## Li2Cu(CN)3 (space group R3m, no. 160)
r2SCAN meta-GGA results
total magnetic moment per atom: 0.00 Bohr magnetons per atom

## RbBa2Br5 (space group I4/mcm, no. 140)
DFT (PBE) results
total magnetic moment per atom: 0.00 Bohr magnetons per atom

## Cr2VMoO8 (space group C2, no. 5)
r2SCAN+U results
total magnetic moment per atom: 0.58 Bohr magnetons per atom

## Fe2O(AsO4) (space group Cc, no. 9)
DFT (PBEsol) results
total magnetic moment per atom: 0.00 Bohr magnetons per atom

## LaZn2 (space group P6/mmm, no. 191)
DFT (PBE) results
total magnetic moment per atom: 0.00 Bohr magnetons per atom

## Eu2AuAs (space group Fm-3m, no. 225)
DFT (PBE) results
total magnetic moment per atom: 3.50 Bohr magnetons per atom

## CsBa2SnS4Cl (space group I4/mcm, no. 140)
r2SCAN+rVV10 results
total magnetic moment per atom: 0.00 Bohr magnetons per atom

## NiSc7Br12 (space group R-3, no. 148)
r2SCAN+rVV10 results
remark: the magnetic order is undecided
total magnetic moment per atom: 0.05 Bohr magnetons per atom